Relaxed structures from a DFT study of Sb on As's site at the Ga core of the 30° Shockley partial in GaAs (F-43m)

They can include metastable forms and reference structures, such as a clean host or a free molecule. Learned potentials proposed many of the starting structures, and made any amorphous part.

The defect in the dipole's cell (As287Ga288Sb), relaxed in r2SCAN:
576
Lattice="21.4436 -19.6645 0.9696 20.3312 19.6645 -0.8532 0 0 16.0337" pbc="T T T"
As 12.494 9.407 -0.36
Ga 28.711 10.251 -0.3
As 17.193 6.132 -0.183
As 24.128 6.12 -0.16
Ga 19.512 6.941 -0.151
Ga 26.427 6.937 -0.219
As 19.487 9.394 -0.163
As 26.421 9.391 -0.213
Ga 14.83 10.213 -0.233
Ga 21.803 10.208 -0.158
As 14.857 12.673 -0.206
Ga 24.113 13.479 -0.15
Ga 17.26 3.682 -0.118
Ga 24.213 3.668 -0.099
As 21.804 12.662 -0.122
Ga 17.188 13.486 -0.132
As 24.137 15.934 -0.075
Ga 22.023 0.397 0.044
As 17.253 15.942 -0.047
Ga 19.583 16.778 -0.02
As 12.969 -0.455 0.141
Ga 15.214 0.414 0.052
Ga 26.861 -2.86 0.237
Ga 12.987 -2.916 0.287
As 29.295 -6.938 0.401
As 31.646 -3.59 0.395
Ga 10.729 -6.302 0.469
Ga 31.625 -6.07 0.495
As 10.757 -3.893 0.475
As 8.385 -6.986 0.588
Ga 6.099 -2.896 0.72
Ga 34.007 -2.821 0.859
As 6.14 -0.423 0.86
Ga 3.902 0.445 0.967
As 41.227 -0.423 1.099
Ga 38.938 0.411 1.159
As 4.221 2.887 1.204
As 34.177 -0.384 1.276
Ga 6.582 3.689 1.267
As 6.638 6.146 1.369
Ga 34.493 3.739 1.508
As 34.564 6.185 1.513
Ga 8.982 6.931 1.557
Ga 29.843 7.037 1.562
Ga 11.329 10.253 1.618
As 11.427 2.81 1.683
As 32.202 2.95 1.658
As 13.688 6.13 1.721
As 29.877 9.466 1.674
As 9.582 -0.62 1.764
Ga 13.743 3.675 1.797
Ga 27.677 3.676 1.846
As 27.587 6.135 1.769
Ga 16.016 6.945 1.806
As 16.001 9.401 1.785
As 22.959 9.389 1.842
Ga 18.326 10.213 1.839
Ga 25.268 10.203 1.802
As 25.261 12.655 1.835
As 18.432 2.857 1.91
As 25.379 2.854 1.909
Ga 20.744 3.67 1.92
As 20.675 6.123 1.862
Ga 22.986 6.936 1.853
As 18.34 12.669 1.875
Ga 20.659 13.487 1.893
As 23.216 -0.422 2.047
As 30.04 -0.419 1.956
Ga 25.517 0.4 2.008
As 20.71 15.943 1.977
Ga 23.025 16.776 1.958
As 16.277 -0.414 2.113
Ga 11.766 0.397 2.075
Ga 18.575 0.408 2.069
As 18.733 -16.79 2.208
Ga 21.044 -15.957 2.175
As 21.112 -13.502 2.25
As 21.043 -3.685 2.19
Ga 16.41 -2.867 2.216
Ga 23.355 -2.872 2.191
Ga 16.526 -12.67 2.297
Ga 23.43 -12.684 2.261
As 16.509 -10.218 2.334
As 23.451 -10.228 2.289
Ga 18.816 -9.404 2.289
Ga 25.775 -9.415 2.332
As 18.792 -6.951 2.273
As 25.767 -6.959 2.306
Ga 21.103 -6.138 2.256
As 14.117 -3.702 2.306
As 28.05 -3.685 2.285
Ga 30.373 -2.831 2.32
Ga 14.156 -6.156 2.351
Ga 28.093 -6.139 2.378
Ga 9.556 -3.009 2.408
Ga 32.182 0.617 2.373
As 30.45 -10.258 2.484
Ga 11.878 -9.442 2.464
As 11.861 -6.997 2.494
As 32.794 -6.937 2.535
Ga 7.231 -6.196 2.615
As 7.25 -3.752 2.67
Ga 7.495 0.417 2.746
Ga 35.138 -6.157 2.757
As 35.195 -3.702 2.842
Ga 37.549 -2.893 2.937
As 2.834 -0.424 2.976
Ga 0.55 0.421 3.036
As 37.797 -0.439 3.146
Ga 35.514 0.358 3.242
As 7.797 2.83 3.26
As 35.622 2.849 3.46
Ga 10.17 3.588 3.609
As 10.164 6.073 3.594
Ga 33.508 7.029 3.551
As 12.495 9.405 3.65
Ga 31.081 3.715 3.691
Sb 31.047 6.268 3.686
Ga 12.492 6.931 3.7
Ga 28.731 10.224 3.72
As 28.815 2.824 3.843
As 14.926 2.854 3.845
As 17.188 6.124 3.826
Ga 26.461 6.952 3.799
As 19.489 9.393 3.844
As 26.428 9.402 3.798
Ga 14.827 10.218 3.777
As 14.848 12.679 3.807
As 21.917 2.854 3.934
Ga 17.252 3.671 3.894
Ga 24.219 3.67 3.909
As 24.156 6.125 3.854
Ga 19.509 6.938 3.859
Ga 21.806 10.21 3.851
As 21.816 12.667 3.885
Ga 17.179 13.487 3.882
Ga 24.129 13.488 3.857
As 24.181 15.947 3.93
Ga 22.062 0.403 4.042
Ga 28.896 0.352 3.98
As 17.235 15.942 3.975
Ga 19.562 16.775 3.995
As 19.767 -0.415 4.064
As 26.612 -0.44 4.057
Ga 15.057 0.41 4.087
As 22.186 -16.782 4.173
Ga 17.582 -15.964 4.23
Ga 24.514 -15.951 4.185
As 17.581 -3.683 4.217
As 24.525 -3.7 4.22
Ga 19.882 -2.865 4.185
As 12.732 -0.435 4.198
As 17.648 -13.505 4.298
As 24.587 -13.497 4.269
Ga 19.956 -12.684 4.264
Ga 26.918 -12.684 4.332
As 19.967 -10.227 4.292
Ga 22.282 -9.412 4.29
As 22.264 -6.959 4.271
As 15.338 -6.945 4.34
Ga 24.584 -6.151 4.295
Ga 17.64 -6.132 4.279
Ga 12.94 -2.884 4.3
Ga 26.842 -2.88 4.254
As 13.076 -10.21 4.437
As 26.951 -10.223 4.351
Ga 15.369 -9.388 4.35
As 29.299 -6.935 4.409
As 31.661 -3.588 4.4
Ga 29.286 -9.407 4.46
Ga 10.67 -6.142 4.487
Ga 31.63 -6.07 4.501
As 10.637 -3.662 4.5
As 8.382 -6.991 4.604
Ga 6.168 -2.898 4.722
As 6.416 -0.435 4.817
Ga 34.046 -2.859 4.853
Ga 4.09 0.418 4.938
Ga 32.266 0.612 4.864
As 41.155 -0.425 5.129
Ga 38.868 0.414 5.203
As 4.25 2.875 5.202
As 34.396 -0.45 5.274
Ga 6.597 3.679 5.26
As 6.648 6.14 5.365
Ga 34.512 3.748 5.48
As 34.572 6.192 5.558
Ga 8.988 6.931 5.558
Ga 11.329 10.256 5.625
As 11.385 2.786 5.714
As 32.243 2.93 5.658
As 13.676 6.113 5.734
As 29.875 9.478 5.739
Ga 13.723 3.65 5.815
Ga 27.669 3.679 5.834
As 27.579 6.138 5.821
Ga 16.008 6.935 5.814
Ga 29.833 7.052 5.825
As 15.998 9.393 5.791
Ga 18.324 10.207 5.845
Ga 25.267 10.198 5.817
As 25.256 12.648 5.85
As 30.238 -0.364 5.945
As 18.437 2.857 5.916
As 25.372 2.853 5.92
Ga 20.748 3.67 5.927
As 20.678 6.122 5.868
Ga 22.989 6.934 5.858
As 22.958 9.387 5.851
As 18.343 12.663 5.879
Ga 20.662 13.486 5.896
Ga 18.594 0.408 6.041
Ga 25.48 0.398 6.048
As 20.718 15.942 5.974
Ga 23.033 16.782 5.951
As 16.302 -0.42 6.06
As 23.19 -0.425 6.076
As 18.719 -16.787 6.221
Ga 21.034 -15.955 6.188
As 21.039 -3.687 6.205
Ga 16.411 -2.872 6.21
Ga 23.35 -2.875 6.205
As 21.107 -13.5 6.262
Ga 16.533 -12.667 6.331
Ga 23.425 -12.676 6.271
As 16.51 -10.216 6.347
As 23.452 -10.221 6.298
Ga 18.817 -9.403 6.303
Ga 25.778 -9.408 6.343
As 18.79 -6.951 6.288
As 25.775 -6.95 6.315
Ga 14.162 -6.159 6.346
Ga 21.101 -6.139 6.27
As 14.119 -3.707 6.285
As 28.072 -3.666 6.289
Ga 30.399 -2.794 6.32
Ga 11.625 0.385 6.272
Ga 11.878 -9.444 6.444
As 11.864 -7.002 6.437
Ga 28.104 -6.126 6.385
As 30.451 -10.259 6.49
As 32.79 -6.934 6.547
Ga 7.225 -6.209 6.634
Ga 9.523 -3.007 6.625
As 7.224 -3.769 6.715
Ga 35.131 -6.152 6.779
As 35.177 -3.695 6.881
As 2.873 -0.416 6.914
Ga 7.351 0.437 6.946
Ga 37.527 -2.879 6.958
Ga 0.583 0.422 6.992
As 37.71 -0.42 7.202
As 9.516 -0.613 7.255
Ga 35.415 0.442 7.335
As 7.759 2.856 7.288
As 35.604 2.901 7.479
Ga 10.149 3.605 7.631
As 10.155 6.084 7.605
Ga 33.374 6.997 7.565
Ga 31.084 3.723 7.675
As 31.07 6.18 7.712
Ga 12.488 6.935 7.708
As 12.495 9.407 7.657
Ga 28.71 10.252 7.748
As 28.812 2.881 7.843
As 17.193 6.132 7.833
Ga 26.428 6.937 7.827
As 26.42 9.391 7.813
Ga 14.83 10.214 7.784
As 14.857 12.673 7.812
Ga 29.001 0.435 7.912
As 21.91 2.849 7.946
As 14.947 2.852 7.852
Ga 17.26 3.681 7.899
Ga 24.214 3.668 7.921
As 24.13 6.12 7.873
Ga 19.513 6.941 7.866
As 19.487 9.394 7.853
Ga 21.803 10.207 7.86
As 21.805 12.662 7.895
Ga 17.188 13.487 7.885
Ga 24.114 13.479 7.867
As 24.137 15.934 7.941
As 26.699 -0.412 8.033
As 17.253 15.942 7.97
Ga 19.583 16.778 7.997
As 19.722 -0.417 8.082
Ga 15.215 0.414 8.07
Ga 22.023 0.397 8.063
As 22.195 -16.783 8.172
Ga 17.583 -15.96 8.248
Ga 24.523 -15.954 8.182
As 17.56 -3.686 8.228
As 24.541 -3.685 8.226
Ga 19.865 -2.868 8.195
As 12.969 -0.455 8.159
As 17.659 -13.502 8.32
As 24.591 -13.499 8.268
Ga 19.964 -12.681 8.28
Ga 26.924 -12.694 8.334
As 19.974 -10.225 8.302
Ga 22.288 -9.407 8.3
As 22.273 -6.953 8.28
Ga 17.62 -6.139 8.29
Ga 24.593 -6.139 8.302
Ga 12.988 -2.916 8.305
Ga 26.861 -2.86 8.254
As 13.03 -10.219 8.448
As 26.953 -10.23 8.358
Ga 15.341 -9.412 8.359
As 15.313 -6.959 8.352
As 29.295 -6.937 8.419
As 31.643 -3.588 8.412
Ga 29.285 -9.41 8.467
Ga 10.729 -6.302 8.488
Ga 31.624 -6.069 8.512
As 10.757 -3.893 8.494
As 8.385 -6.985 8.622
Ga 6.099 -2.897 8.736
Ga 34 -2.809 8.877
As 6.141 -0.423 8.876
Ga 3.903 0.445 8.983
As 41.227 -0.424 9.116
Ga 38.937 0.411 9.177
As 4.222 2.887 9.221
As 34.163 -0.367 9.294
Ga 6.582 3.69 9.284
As 6.639 6.146 9.385
Ga 34.491 3.746 9.52
As 34.53 6.189 9.55
Ga 8.983 6.932 9.574
Ga 11.329 10.255 9.634
As 11.427 2.81 9.7
As 32.191 2.995 9.693
As 13.687 6.131 9.738
Ga 29.905 6.997 9.706
As 29.886 9.439 9.714
As 9.582 -0.619 9.781
Ga 13.742 3.675 9.814
As 27.616 6.136 9.81
Ga 16.015 6.945 9.821
As 16 9.4 9.801
Ga 25.265 10.205 9.824
As 18.43 2.855 9.927
As 25.38 2.855 9.928
Ga 20.742 3.669 9.937
Ga 27.677 3.679 9.869
As 20.669 6.122 9.881
Ga 22.978 6.937 9.875
As 22.956 9.39 9.861
Ga 18.325 10.213 9.855
As 18.34 12.669 9.891
As 25.259 12.657 9.854
Ga 20.659 13.488 9.909
As 30.044 -0.409 9.972
Ga 25.52 0.401 10.026
As 20.71 15.943 9.993
Ga 23.025 16.777 9.974
As 16.276 -0.416 10.131
As 23.219 -0.421 10.065
Ga 11.766 0.397 10.092
Ga 18.574 0.407 10.086
As 18.734 -16.79 10.226
Ga 21.045 -15.957 10.193
As 21.043 -3.686 10.207
Ga 16.409 -2.869 10.234
Ga 23.355 -2.871 10.209
As 21.117 -13.503 10.271
Ga 16.503 -12.67 10.329
Ga 23.434 -12.683 10.28
As 23.453 -10.227 10.307
Ga 18.813 -9.406 10.307
Ga 25.777 -9.413 10.35
As 18.79 -6.953 10.29
As 25.769 -6.956 10.323
Ga 21.101 -6.138 10.274
As 14.116 -3.705 10.324
As 28.053 -3.679 10.302
Ga 30.374 -2.822 10.338
As 16.504 -10.22 10.351
Ga 14.155 -6.159 10.369
Ga 28.094 -6.135 10.395
Ga 9.555 -3.007 10.425
Ga 32.172 0.654 10.393
As 30.451 -10.257 10.501
Ga 11.873 -9.441 10.485
As 11.86 -6.998 10.513
As 32.794 -6.935 10.552
Ga 7.227 -6.187 10.639
As 7.247 -3.745 10.69
Ga 35.136 -6.151 10.774
Ga 7.494 0.419 10.762
As 35.192 -3.693 10.859
Ga 37.547 -2.89 10.953
As 2.835 -0.423 10.992
Ga 0.551 0.421 11.052
As 37.792 -0.437 11.162
Ga 35.509 0.365 11.259
As 7.797 2.831 11.276
As 35.618 2.855 11.475
Ga 10.17 3.588 11.625
As 10.164 6.073 11.611
Ga 33.382 6.989 11.575
Ga 31.084 3.847 11.707
As 31.053 6.261 11.697
Ga 12.492 6.932 11.716
As 12.495 9.405 11.666
Ga 28.733 10.228 11.737
As 17.183 6.124 11.843
Ga 26.457 6.948 11.818
As 26.428 9.401 11.815
Ga 14.827 10.219 11.793
As 14.848 12.681 11.822
As 14.925 2.853 11.862
As 28.841 2.861 11.86
Ga 17.251 3.67 11.911
Ga 24.217 3.67 11.926
As 24.152 6.125 11.871
Ga 19.502 6.938 11.875
As 19.486 9.393 11.861
Ga 21.802 10.212 11.868
As 21.814 12.668 11.901
Ga 17.18 13.488 11.898
Ga 24.126 13.491 11.874
As 24.18 15.95 11.947
Ga 28.914 0.38 11.997
As 21.915 2.852 11.951
As 17.236 15.943 11.99
Ga 19.563 16.775 12.011
As 19.766 -0.419 12.081
As 26.628 -0.422 12.074
Ga 15.056 0.409 12.104
Ga 22.06 0.402 12.059
As 22.188 -16.783 12.19
Ga 17.58 -15.964 12.247
Ga 24.515 -15.95 12.201
As 17.577 -3.691 12.234
As 24.531 -3.692 12.237
Ga 19.879 -2.87 12.202
As 12.731 -0.436 12.215
As 17.644 -13.505 12.315
As 24.591 -13.496 12.286
Ga 19.954 -12.683 12.28
Ga 26.921 -12.683 12.349
As 19.968 -10.227 12.308
Ga 22.284 -9.41 12.306
As 22.266 -6.956 12.288
Ga 17.631 -6.143 12.296
Ga 24.587 -6.145 12.312
Ga 12.94 -2.885 12.316
Ga 26.85 -2.866 12.271
As 26.953 -10.222 12.368
Ga 15.349 -9.413 12.367
As 15.327 -6.964 12.357
As 29.3 -6.933 12.426
As 31.661 -3.584 12.416
As 13.049 -10.241 12.454
Ga 29.287 -9.405 12.477
Ga 10.669 -6.14 12.504
Ga 31.631 -6.066 12.517
As 10.636 -3.661 12.517
As 8.38 -6.987 12.621
Ga 6.165 -2.891 12.739
As 6.415 -0.43 12.834
Ga 34.042 -2.847 12.87
Ga 32.258 0.648 12.877
Ga 4.089 0.421 12.955
As 41.155 -0.425 13.145
Ga 38.868 0.414 13.218
As 4.25 2.876 13.219
As 34.381 -0.434 13.29
Ga 6.598 3.68 13.277
As 6.649 6.14 13.382
Ga 34.513 3.751 13.501
As 34.538 6.192 13.559
Ga 8.989 6.931 13.575
Ga 11.329 10.256 13.642
As 11.385 2.786 13.731
As 32.23 2.973 13.653
Ga 29.899 7.006 13.71
As 29.885 9.445 13.73
Ga 13.722 3.65 13.832
Ga 27.668 3.685 13.845
As 13.675 6.113 13.751
As 27.611 6.141 13.814
Ga 16.006 6.935 13.831
As 15.996 9.393 13.807
Ga 25.263 10.2 13.829
As 18.436 2.855 13.932
As 25.373 2.855 13.936
Ga 20.746 3.67 13.943
As 20.67 6.122 13.882
Ga 22.979 6.935 13.869
As 22.955 9.388 13.866
Ga 18.323 10.208 13.862
As 18.342 12.664 13.896
As 25.253 12.651 13.865
Ga 20.661 13.487 13.914
As 30.245 -0.352 13.965
As 20.717 15.943 13.991
Ga 23.032 16.783 13.968
As 16.301 -0.422 14.076
As 23.192 -0.423 14.092
Ga 18.592 0.406 14.057
Ga 25.482 0.401 14.065
As 18.719 -16.788 14.236
Ga 21.035 -15.955 14.203
As 21.04 -3.687 14.222
Ga 16.41 -2.874 14.226
Ga 23.351 -2.873 14.221
As 21.111 -13.5 14.274
Ga 16.508 -12.667 14.333
Ga 23.428 -12.675 14.286
As 23.453 -10.22 14.314
Ga 18.814 -9.405 14.318
As 18.788 -6.953 14.304
As 25.777 -6.947 14.331
Ga 21.099 -6.14 14.286
As 14.118 -3.71 14.301
As 28.077 -3.659 14.306
Ga 30.404 -2.786 14.337
Ga 11.625 0.386 14.288
As 16.506 -10.217 14.364
Ga 25.779 -9.405 14.36
Ga 14.16 -6.163 14.362
Ga 28.106 -6.121 14.401
As 30.452 -10.258 14.507
Ga 11.873 -9.444 14.457
As 11.863 -7.002 14.453
As 32.791 -6.934 14.562
Ga 7.221 -6.2 14.645
Ga 9.522 -3.005 14.641
As 7.221 -3.763 14.73
Ga 35.132 -6.151 14.792
As 35.179 -3.694 14.892
As 2.873 -0.415 14.931
Ga 37.529 -2.88 14.974
Ga 0.583 0.422 15.008
Ga 7.35 0.439 14.964
As 37.71 -0.42 15.217
As 9.516 -0.612 15.272
Ga 35.415 0.441 15.348
As 7.759 2.857 15.305
As 35.603 2.899 15.496
Ga 10.148 3.605 15.648
As 10.155 6.084 15.623
Ga 33.374 6.997 15.581
Ga 31.085 3.72 15.693
As 31.07 6.177 15.661
Ga 12.488 6.934 15.725
Ga 29.001 0.436 15.93
As 14.947 2.852 15.868
As 28.812 2.881 15.855
As 21.909 2.849 15.961
As 19.722 -0.417 16.098
As 26.7 -0.412 16.051
As 22.195 -16.783 16.188
Ga 24.522 -15.953 16.199
As 17.56 -3.686 16.245
As 24.541 -3.685 16.243
Ga 19.865 -2.868 16.211
Ga 17.583 -15.961 16.262
As 17.657 -13.503 16.316
As 24.591 -13.498 16.285
Ga 19.963 -12.681 16.286
As 19.973 -10.225 16.316
Ga 22.288 -9.408 16.315
As 22.273 -6.953 16.295
Ga 17.619 -6.139 16.306
Ga 24.593 -6.139 16.319
Ga 26.924 -12.693 16.35
As 26.953 -10.23 16.374
Ga 15.341 -9.412 16.377
As 15.312 -6.959 16.369
As 13.03 -10.219 16.461
Ga 29.285 -9.411 16.484
